Calculated properties

| crystal | case | functional | remark | result |
|---|---|---|---|---|
| the gas-phase protolysis V(N(CH3)2)4 + CH3OH → V(N(CH3)2)3(CH3O) + HN(CH3)2 | - | ωB97M-V//ωB97X-D3(BJ) | this method missed its lab check on activation energies | activation enthalpy at 298 K (from separated reactants, doublet path) 10.8 kJ/mol |
| the gas-phase protolysis MoO2(acac)2 + CH3CH(CH3)OH → MoO2(CH3CH(CH3)O)(acac) + Hacac | Hacac: acetylacetone (enol), acac: acetylacetonate | ωB97M-V//ωB97X-D3(BJ) | this method missed its lab check on activation energies; the saddle lies below the separated products | activation enthalpy at 298 K (from separated reactants, singlet path) -18.4 kJ/mol |
| metathesis reaction SiH₃N(CH₃)₂ + SiF₄ → SiH₂FN(CH₃)₂ + SiHF₃ in the gas phase | - | r2SCAN-D4//ωB97X-D3(BJ) | not checked against measurements | activation enthalpy at 298 K (from separated reactants, singlet path) 121.4 kJ/mol |
| the gas-phase protolysis MnCp2 + HCl → MnCpCl + CpH | - | PW6B95-D3(BJ)//ωB97X-D3(BJ) | the same calculation in ωB97M-V missed its lab check on activation energies; a ground state's spin is unsure; a lower saddle may exist | activation enthalpy at 298 K (from separated reactants, sextet path) 5.3 kJ/mol |
| gas-phase protolysis MoO2(acac)2 + CH3OH → MoO2(CH3O)(acac) + Hacac | Hacac: acetylacetone (enol), acac: acetylacetonate | PW6B95-D3(BJ)//ωB97X-D3(BJ) | the same calculation in ωB97M-V missed its lab check on activation energies; the saddle lies below the separated products | activation enthalpy at 298 K (from separated reactants, singlet path) -11.0 kJ/mol |
| protolytic elimination of HF from RuOF₃I + HI to form RuOF₂I₂ in the gas phase | - | ωB97M-V//ωB97X-D3(BJ) | this method missed its lab check on activation energies | activation enthalpy at 298 K (from separated reactants, singlet path) 40.6 kJ/mol |
| protolytic elimination of HCl from Zr(CH₃O)₂Cl₂ + CH₃OH to form Zr(CH₃O)₃Cl in the gas phase | - | PW6B95-D3(BJ)//ωB97X-D3(BJ) | the same calculation in ωB97M-V missed its lab check on activation energies; the saddle lies below the separated products | activation enthalpy at 298 K (from separated reactants, singlet path) 12.2 kJ/mol |
| the gas-phase abstraction Nb(CH3)3Cl2 + H → Nb(CH2)(CH3)2Cl2 + H2 | - | CCSD(T)//ωB97X-D3(BJ) | the same calculation in ωB97M-V missed its lab check on activation energies; its basis overbinds saddles with such heavy atoms, so the barrier is probably too low | activation enthalpy at 298 K (from separated reactants, doublet path) 25.7 kJ/mol |
| protolytic elimination of HCl from ReCl₅ + N₂H₄ to form Re(NH₂NH)Cl₄ in the gas phase | - | CCSD(T)//ωB97X-D3(BJ) | the same calculation in ωB97M-V missed its lab check on activation energies; strong spin-orbit coupling is left out; its basis overbinds saddles with such heavy atoms, so the barrier is probably too low | activation enthalpy at 298 K (from separated reactants, triplet path) -57.7 kJ/mol |
| the gas-phase protolysis Rh(Me-amd)(CO)2 + CH3SH → Rh(CH3S)(CO)2 + HMe-amd | HMe-amd: N,N'-dimethylacetamidine, Me-amd: N,N'-dimethylacetamidinate | PBE0-D3(BJ)//ωB97X-D3(BJ) | the same calculation in ωB97M-V missed its lab check on activation energies; the saddle lies below the separated products | activation enthalpy at 298 K (from separated reactants, singlet path) 12.9 kJ/mol |
| gas-phase CH₃OH addition to W((CH₃)₃CN)2(N(CH₃)₂)2 forming W((CH₃)₃CNH)((CH₃)₃CN)(N(CH₃)₂)2(CH₃O) | - | r2SCAN-D4//ωB97X-D3(BJ) | not checked against measurements | activation enthalpy at 298 K (from separated reactants, singlet path) 15.0 kJ/mol |
| protolytic elimination of CH₄ from Ga(CH₃)(NH₂)₂ + NH₃ to form Ga(NH₂)₃ in the gas phase | - | PBE0-D3(BJ)//ωB97X-D3(BJ) | the same calculation in ωB97M-V missed its lab check on activation energies | activation enthalpy at 298 K (from separated reactants, singlet path) 95.8 kJ/mol |
| vapor-phase protolysis SiCl(CH₃)₂(N(CH₃)₂) + HCl → SiCl₂(CH₃)(N(CH₃)₂) + CH₄ | - | PW6B95-D3(BJ)//ωB97X-D3(BJ) | the same calculation in ωB97M-V missed its lab check on activation energies | activation enthalpy at 298 K (from separated reactants, singlet path) 143.2 kJ/mol |
| protolytic elimination of CH₄ from Ga(CH₃)₃ + HBr to form Ga(CH₃)₂Br in the gas phase | - | CCSD(T)//ωB97X-D3(BJ) | the same calculation in ωB97M-V missed its lab check on activation energies; its basis overbinds saddles with such heavy atoms, so the barrier is probably too low | activation enthalpy at 298 K (from separated reactants, singlet path) 12.9 kJ/mol |
| metathesis reaction RuOF₄ + BCl₃ → RuOClF₃ + BCl₂F in the gas phase | - | r2SCAN-D4//ωB97X-D3(BJ) | not checked against measurements; part of the path wasn't followed, so the barrier may be higher | activation enthalpy at 298 K (from separated reactants, singlet path) 17.4 kJ/mol |
| metathesis reaction SnHCl + SiH₄ → SnH₂ + SiH₃Cl in the gas phase | - | PBE0-D3(BJ)//ωB97X-D3(BJ) | not checked against measurements | activation enthalpy at 298 K (from separated reactants, singlet path) 53.4 kJ/mol |
| gas-phase protolysis Ni(CH2CHCH2)Cp + HBr → NiCpBr + CH3CHCH2 | - | PBE0-D3(BJ)//ωB97X-D3(BJ) | the same calculation in ωB97M-V missed its lab check on activation energies | activation enthalpy at 298 K (from separated reactants, singlet path) 44.2 kJ/mol |
| metathesis reaction RuH₂(O)F₂ + SiH₄ → RuH₃(O)F + SiH₃F in the gas phase | - | ωB97M-V//ωB97X-D3(BJ) | not checked against measurements; a species has a lower, rearranged form | activation enthalpy at 298 K (from separated reactants, singlet path) 30.7 kJ/mol |
| gas-phase reaction MoOCl4 + Si(OCH3)(OSiH3)3 → Mo(OSi(OSiH3)3)(CH3O)Cl4 | second reactant: a molecular model of a methoxy group; surface modeled: silica | PBE0-D3(BJ)//ωB97X-D3(BJ) (ωB97X-V for some structures) | not checked against measurements | activation enthalpy at 298 K (from separated reactants, singlet path) 52.8 kJ/mol |
| the gas-phase protolysis Si(OCH3)4 + CH3SH → Si(OCH3)3(SCH3) + CH3OH | - | PW6B95-D3(BJ)//ωB97X-D3(BJ) | the same calculation in ωB97M-V missed its lab check on activation energies | activation enthalpy at 298 K (from separated reactants, singlet path) 122.6 kJ/mol |
| gas-phase oxidative addition Ir(EtCp)(CO) + SiH2Cl2 → Ir(SiH2Cl)(EtCp)Cl(CO) | - | r2SCAN-D4//ωB97X-D3(BJ) | the same calculation in ωB97M-V missed its lab check on activation energies; a lower saddle may exist; strong spin-orbit coupling is left out | activation enthalpy at 298 K (from separated reactants, triplet path) 0.6 kJ/mol |
| gas-phase protolysis Ni(CH2CHCH2)Cp + HN(CH3)2 → Ni(N(CH3)2)Cp + CH3CHCH2 | - | PBE0-D3(BJ)//ωB97X-D3(BJ) | the same calculation in ωB97M-V missed its lab check on activation energies | activation enthalpy at 298 K (from separated reactants, triplet path) 68.2 kJ/mol |
| protolytic elimination of CH₄ from Al(CH₃)(OH)Cl + H₂O to form Al(OH)₂Cl in the gas phase | - | CCSD(T)//ωB97X-D3(BJ) | the same calculation in ωB97M-V missed its lab check on activation energies | activation enthalpy at 298 K (from separated reactants, singlet path) -1.9 kJ/mol |
| the gas-phase oxidative addition Pt(CH3)2(cod) + GeH4 → PtH(GeH3)(CH3)2(cod) | cod: 1,5-cyclooctadiene | PBE0-D3(BJ)//ωB97X-D3(BJ) | the same calculation in ωB97M-V missed its lab check on activation energies | activation enthalpy at 298 K (from separated reactants, singlet path) 52.6 kJ/mol |